DFT results

We ran harmonic transition-state theory on rev-vdW-DF2 on the reaction NH* + O* → OH* + N* on Ni/Si-terminated NiSi(111) (remark: this method missed its lab check on barriers; a much lower path may exist) and found that its log10 of the forward rate constant in s⁻¹ (200 °C, per site at unit coverages) is 0.8, its log10 of the forward rate constant in s⁻¹ (300 °C, per site at unit coverages) is 3.0, its log10 of the forward rate constant in s⁻¹ (400 °C, per site at unit coverages) is 4.5 and its log10 of the backward rate constant in s⁻¹ (300 °C, per site at unit coverages) is 7.8. We ran harmonic transition-state theory on r2SCAN+rVV10//rev-vdW-DF2 on SiH4* → SiH3* + H* on Mo(110) precovered with 8.9 Cl/nm² (1.12 nm² cell) (remark: the same calculation in rev-vdW-DF2 missed its lab check on clean surfaces' barriers; an adsorbed state may be short-lived; it may split as it lands; the layer rearranges into a higher form than its reference, and a lower one may exist; the barrier may be far too high, as the top wasn't joined to the reactant; getting through the layer probably has a higher barrier; no saddle, as the path falls straight to the products) and found that its log10 of the forward rate constant in s⁻¹ (200 °C) is 8.4, its log10 of the forward rate constant in s⁻¹ (300 °C) is 8.7 and its log10 of the forward rate constant in s⁻¹ (400 °C) is 8.9. We ran harmonic transition-state theory on optB88-vdW//rev-vdW-DF2 on the reaction RhH(PF3)4* → RhH(PF3)3* + PF3* on Si-terminated MnP-type RhSi(011) (axes b < a < c) precovered with 5.1 I per nm² (1.58 nm² cell) (remark: the same calculation in rev-vdW-DF2 missed its lab check on clean surfaces' barriers; the layer rearranges into a higher form than its reference, and a lower one may exist; the search may have missed a lower arrangement of the layer; may be too fast, as any rise to the separated fragments isn't counted) and found that its log10 of the forward rate constant in s⁻¹ (200 °C) is 3.4, its log10 of the forward rate constant in s⁻¹ (300 °C) is 5.0, its log10 of the forward rate constant in s⁻¹ (400 °C) is 6.1 and its log10 of the reaction probability per collision from the gas (300 °C, if the layer doesn't block it) is -7.7. We ran harmonic transition-state theory on optB88-vdW//rev-vdW-DF2 on AlH2(CH3)* → AlH2* + CH3* on the Al-terminated γ-TiAl (110) surface (remark: the same calculation in rev-vdW-DF2 missed its lab check on barriers) and found that its log10 of the forward rate constant in s⁻¹ (200 °C) is 2.7, its log10 of the forward rate constant in s⁻¹ (300 °C) is 4.4, its log10 of the forward rate constant in s⁻¹ (400 °C) is 5.5, its log10 of the backward rate constant in s⁻¹ (300 °C, per site at unit coverages) is 8.1 and its log10 of the reaction probability per collision from the gas (300 °C) is 0.0. We ran harmonic transition-state theory on optB88-vdW//rev-vdW-DF2 on the reaction Ru(C2H5)(CO)2* → Ru(CO)2* + C2H5* on Ru(0001) (remark: the same calculation in rev-vdW-DF2 missed its lab check on barriers) and found that its log10 of the forward rate constant in s⁻¹ (200 °C) is 4.7, its log10 of the forward rate constant in s⁻¹ (300 °C) is 6.3, its log10 of the forward rate constant in s⁻¹ (400 °C) is 7.4 and its log10 of the backward rate constant in s⁻¹ (300 °C, per site at unit coverages) is 8.1. We ran harmonic transition-state theory on r2SCAN+rVV10//rev-vdW-DF2 on the CH3C(CH3)C(CH3)CH3* → CH3C(CH2)C(CH3)CH3* + H* step on ruthenium/silicon-terminated CsCl-type RuSi(110) (remark: the same calculation in rev-vdW-DF2 missed its lab check on barriers) and found that its log10 of the forward rate constant in s⁻¹ (200 °C) is 4.4, its log10 of the forward rate constant in s⁻¹ (300 °C) is 5.9, its log10 of the forward rate constant in s⁻¹ (400 °C) is 7.0, its log10 of the backward rate constant in s⁻¹ (300 °C, per site at unit coverages) is 6.7 and its log10 of the reaction probability per collision from the gas (300 °C) is -5.6. We ran harmonic transition-state theory on r2SCAN+rVV10//rev-vdW-DF2 on CH3CH2CH2(ads) → CH3CH2CH(ads) + H(ads) on Si-terminated IrSi(011) (axes b < a < c) (remark: the same calculation in rev-vdW-DF2 missed its lab check on barriers) and found that its log10 of the forward rate constant in s⁻¹ (200 °C) is 3.2, its log10 of the forward rate constant in s⁻¹ (300 °C) is 4.9, its log10 of the forward rate constant in s⁻¹ (400 °C) is 6.1 and its log10 of the backward rate constant in s⁻¹ (300 °C, per site at unit coverages) is 7.3. When SiCl3N(CH3)2_ads → SiCl2N(CH3)2_ads + Cl_ads on silicon-terminated Mo3Si(110) is calculated with harmonic transition-state theory on RPBE//rev-vdW-DF2 (remark: an adsorbed state has a lower form, perhaps behind a barrier; the reactant is unbound in this method, so this means little), the log10 of the forward rate constant in s⁻¹ (200 °C) is 4.0, the log10 of the forward rate constant in s⁻¹ (300 °C) is 5.3 and the log10 of the forward rate constant in s⁻¹ (400 °C) is 6.1. When the surface reaction H2O(ads) + I(ads) → HI(ads) + OH(ads) on Ir(111) is calculated with harmonic transition-state theory on r2SCAN+rVV10//rev-vdW-DF2 (remark: the same calculation in rev-vdW-DF2 missed its lab check on barriers), the log10 of the forward rate constant in s⁻¹ (200 °C, per site at unit coverages) is -10.7, the log10 of the forward rate constant in s⁻¹ (300 °C, per site at unit coverages) is -6.8, the log10 of the forward rate constant in s⁻¹ (400 °C, per site at unit coverages) is -4.0 and the log10 of the backward rate constant in s⁻¹ (300 °C, per site at unit coverages) is 11.6. When CH3OH* → CH3O* + H* on Rh(111) precovered with 9.9 CO/nm² (1.01 nm² cell) is calculated with harmonic transition-state theory on r2SCAN+rVV10//rev-vdW-DF2 (remark: the same calculation in rev-vdW-DF2 missed its lab check on clean surfaces' barriers; the barrier may be too high, as the path starts above the reactants' lowest state; the slab's lower magnetic state isn't used), the log10 of the forward rate constant in s⁻¹ (200 °C) is -0.6, the log10 of the forward rate constant in s⁻¹ (300 °C) is 1.8, the log10 of the forward rate constant in s⁻¹ (400 °C) is 3.4, the log10 of the backward rate constant in s⁻¹ (300 °C, per site at unit coverages) is 4.0 and the log10 of the reaction probability per collision from the gas (300 °C, if the layer doesn't block it) is -7.2. When the loss of Cl from Al(N(CH3)2)Cl* forming Al(N(CH3)2)* and Cl* over Al3Ta(110) (Al-terminated) is calculated with harmonic transition-state theory on rev-vdW-DF2 (remark: this method missed its lab check on barriers), the log10 of the forward rate constant in s⁻¹ (200 °C) is 4.9, the log10 of the forward rate constant in s⁻¹ (300 °C) is 6.3, the log10 of the forward rate constant in s⁻¹ (400 °C) is 7.2 and the log10 of the backward rate constant in s⁻¹ (300 °C, per site at unit coverages) is 13.0. When the dissociation of Al(Me-amd)I* into Al(Me-amd)* and I* on Al/Sc-terminated Al3Sc(111) (Me-amd: N,N'-dimethylacetamidinate) is calculated with harmonic transition-state theory on optB88-vdW//rev-vdW-DF2 (remark: the same calculation in rev-vdW-DF2 missed its lab check on barriers), the log10 of the forward rate constant in s⁻¹ (200 °C) is 10.5, the log10 of the forward rate constant in s⁻¹ (300 °C) is 10.7, the log10 of the forward rate constant in s⁻¹ (400 °C) is 10.9 and the log10 of the backward rate constant in s⁻¹ (300 °C, per site at unit coverages) is 13.1. We ran harmonic transition-state theory on optB88-vdW//rev-vdW-DF2 on CH3OH* → CH2OH* + H* on Al/Rh-terminated RhAl(110) (remark: the same calculation in rev-vdW-DF2 missed its lab check on barriers) and found that its log10 of the forward rate constant in s⁻¹ (200 °C) is 2.5, its log10 of the forward rate constant in s⁻¹ (300 °C) is 4.1, its log10 of the forward rate constant in s⁻¹ (400 °C) is 5.3, its log10 of the backward rate constant in s⁻¹ (300 °C, per site at unit coverages) is 5.0 and its log10 of the reaction probability per collision from the gas (300 °C) is -5.8. When the reaction SiFN(CH3)2* → N(CH3)2* + SiF* on Ni-terminated δ-Ni2Si(100) (axes b < a < c) is calculated with harmonic transition-state theory on rev-vdW-DF2 (remark: this method missed its lab check on barriers), the log10 of the forward rate constant in s⁻¹ (200 °C) is 1.6, the log10 of the forward rate constant in s⁻¹ (300 °C) is 3.7, the log10 of the forward rate constant in s⁻¹ (400 °C) is 5.1 and the log10 of the backward rate constant in s⁻¹ (300 °C, per site at unit coverages) is 7.5. When the reaction MoONCl2* → MoOCl2* + N* on Mo/N-terminated β-Mo2N(001) is calculated with harmonic transition-state theory on RPBE//rev-vdW-DF2, the log10 of the forward rate constant in s⁻¹ (200 °C) is -5.1, the log10 of the forward rate constant in s⁻¹ (300 °C) is -1.9, the log10 of the forward rate constant in s⁻¹ (400 °C) is 0.4 and the log10 of the backward rate constant in s⁻¹ (300 °C, per site at unit coverages) is 0.6. We ran harmonic transition-state theory on optB88-vdW//rev-vdW-DF2 on CNH2* → NH2* + C* on W(110) (remark: the same calculation in rev-vdW-DF2 missed its lab check on barriers) and found that its log10 of the forward rate constant in s⁻¹ (200 °C) is 4.4, its log10 of the forward rate constant in s⁻¹ (300 °C) is 6.0, its log10 of the forward rate constant in s⁻¹ (400 °C) is 7.2 and its log10 of the backward rate constant in s⁻¹ (300 °C, per site at unit coverages) is -1.7. We ran harmonic transition-state theory on rev-vdW-DF2 on the dissociation of adsorbed CH2NH into adsorbed CHNH and adsorbed H on the Si-terminated (021) surface of C49-TiSi2 (indexed with a < c < b) (remark: this method missed its lab check on barriers; the surface itself rearranges) and found that its log10 of the forward rate constant in s⁻¹ (200 °C) is 6.4, its log10 of the forward rate constant in s⁻¹ (300 °C) is 7.6 and its log10 of the forward rate constant in s⁻¹ (400 °C) is 8.4. When the reaction CH2C(O)CHNCHO* → OCHNCHCO* + CH2* on Cu(111) is calculated with harmonic transition-state theory on optB88-vdW//rev-vdW-DF2 (remark: the same calculation in rev-vdW-DF2 missed its lab check on barriers), the log10 of the forward rate constant in s⁻¹ (200 °C) is -1.0, the log10 of the forward rate constant in s⁻¹ (300 °C) is 1.6, the log10 of the forward rate constant in s⁻¹ (400 °C) is 3.4 and the log10 of the backward rate constant in s⁻¹ (300 °C, per site at unit coverages) is 12.0. We ran harmonic transition-state theory on optB88-vdW//rev-vdW-DF2 on the elementary step CH2CH* → CH2* + CH* over silicon-terminated ZrSi2(021) indexed with c < a < b (remark: the same calculation in rev-vdW-DF2 missed its lab check on barriers) and found that its log10 of the forward rate constant in s⁻¹ (200 °C) is 3.5, its log10 of the forward rate constant in s⁻¹ (300 °C) is 5.2, its log10 of the forward rate constant in s⁻¹ (400 °C) is 6.3 and its log10 of the backward rate constant in s⁻¹ (300 °C, per site at unit coverages) is 3.1. When MoO2Cl2* dissociation to MoO2Cl* and Cl* on Mo/Si-terminated t-MoSi2(110) is calculated with harmonic transition-state theory on r2SCAN+rVV10//rev-vdW-DF2 (remark: the same calculation in rev-vdW-DF2 missed its lab check on barriers; it probably has a faster way to split), the log10 of the forward rate constant in s⁻¹ (200 °C) is 9.3, the log10 of the forward rate constant in s⁻¹ (300 °C) is 10.0, the log10 of the forward rate constant in s⁻¹ (400 °C) is 10.5, the log10 of the backward rate constant in s⁻¹ (300 °C, per site at unit coverages) is 10.0 and the log10 of the reaction probability per collision from the gas (300 °C) is 0.0. We ran harmonic transition-state theory on rev-vdW-DF2 on Al(CH2CHCH2)Cl* → Al(CH2CHCH2)* + Cl* on Al/Ni-terminated NiAl(110) (remark: this method missed its lab check on barriers) and found that its log10 of the forward rate constant in s⁻¹ (200 °C) is 5.9, its log10 of the forward rate constant in s⁻¹ (300 °C) is 7.1, its log10 of the forward rate constant in s⁻¹ (400 °C) is 8.0 and its log10 of the backward rate constant in s⁻¹ (300 °C, per site at unit coverages) is 11.4. We ran harmonic transition-state theory on RPBE//rev-vdW-DF2 on Co(CO)_ads → Co_ads + CO_ads on cobalt (0001) and found that its log10 of the forward rate constant in s⁻¹ (200 °C) is 13.0, its log10 of the forward rate constant in s⁻¹ (300 °C) is 12.9, its log10 of the forward rate constant in s⁻¹ (400 °C) is 12.9 and its log10 of the backward rate constant in s⁻¹ (300 °C, per site at unit coverages) is 10.9. We ran harmonic transition-state theory on rev-vdW-DF2 on the elementary step cyclo-C6* → open-chain C6* over Si-terminated NiSi2(111) (chain-C6: a chain of bare carbon atoms, ring-C6: a ring of bare carbon atoms) (remark: this method missed its lab check on barriers; the surface itself rearranges) and found that its log10 of the forward rate constant in s⁻¹ (200 °C) is 7.1, its log10 of the forward rate constant in s⁻¹ (300 °C) is 8.2, its log10 of the forward rate constant in s⁻¹ (400 °C) is 9.0 and its log10 of the backward rate constant in s⁻¹ (300 °C) is -5.9. When the reaction Si2H6* → SiH3SiH2* + H* on Si-terminated CoSi2(111) precovered with 6.3 CH2CHCH2 per nm² (1.12 nm² cell) is calculated with harmonic transition-state theory on RPBE//rev-vdW-DF2 (remark: the surface itself rearranges; the search may have missed a lower arrangement of the layer; the barrier may be too low, as DFT didn't follow the whole path; a lower path may have been missed; the reactant is unbound in this method, so this means little), the log10 of the forward rate constant in s⁻¹ (200 °C) is -16.5, the log10 of the forward rate constant in s⁻¹ (300 °C) is -11.7 and the log10 of the forward rate constant in s⁻¹ (400 °C) is -8.4.